Calculated properties

compound & functional & result \\
\hline
crystalline ZrN (B$_{1}$) at N-richness level 0.5 & our DFT code (PBE, five facets) & mean surface energy 1.37 J/m²; mean surface stress 3.48 N/m \\
crystalline TaMo (B$_{2}$) at Mo-richness level 0.15 & VASP (PBEsol) & mean surface energy 2.90 J/m²; spread of the work function 464 meV; mean surface stress 1.72 N/m \\
crystalline HfOs (B$_{2}$) at Os-richness level 0.1 & our DFT code (PBE, five facets) & mean surface energy 1.86 J/m²; share of {100} facets 26.9 %; mean work function 3.51 eV \\
L12-structured Ir$_{3}$Ta with the Ta-richness parameter set to 0.5 & our DFT code (PBE, five facets) & mean surface energy 2.87 J/m²; spread of the work function 409 meV; mean surface stress 2.44 N/m \\
crystalline ZrOs (B$_{2}$) at Os-richness level 0.1 & our DFT code (PBE, five facets) & mean surface energy 1.62 J/m²; share of {100} facets 29.0 %; mean work function 3.34 eV \\
Pd3Ti (L12) at Ti richness 0.35 & our DFT code (PBE, five facets) & mean surface energy 1.45 J/m²; mean surface stress 0.795 N/m \\
crystalline TiOs (B$_{2}$) at Os-richness level 0.5 & DFT-PBE & mean surface energy 2.59 J/m²; spread of the work function 362 meV; mean surface stress 2.14 N/m \\
crystalline RuAl (B$_{2}$) at Al-richness level 0.95 & VASP (PBEsol) & mean surface energy 1.52 J/m²; share of {100} facets 91.4 %; spread of the work function 12 meV; mean surface stress -1.66 N/m \\
TiN (B1) at N richness 0.8 & VASP (PBEsol) & mean surface energy 1.51 J/m²; share of {100} facets 100 %; spread of the work function 0 meV; mean surface stress 4.50 N/m \\
L12-structured Au$_{3}$Cu with the Cu-richness parameter set to 0.2 & Quantum ESPRESSO (PBE, unrelaxed) & mean surface energy 0.862 J/m²; share of the leading facets 58.8 %; mean work function 4.91 eV \\
fcc Al & VASP (PBEsol) & mean surface energy 0.991 J/m²; share of {100} facets 20.1 %; share of the leading facets 79.9 % \\
crystalline TaC (B$_{1}$) at C-richness level 0.26 & VASP (PBEsol) & mean surface energy 1.86 J/m²; share of the leading facets 97.7 %; mean surface stress 5.25 N/m \\
crystalline TiRu (B$_{2}$) at Ru-richness level 0.02 & our DFT code (PBE, five facets) & mean surface energy 1.85 J/m²; share of the leading facets 64.2 %; spread of the work function 143 meV \\
L12-structured Rh$_{3}$Ta with the Ta-richness parameter set to 0.45 & our DFT code (PBE, five facets) & mean surface energy 2.47 J/m²; spread of the work function 261 meV; mean surface stress 1.55 N/m \\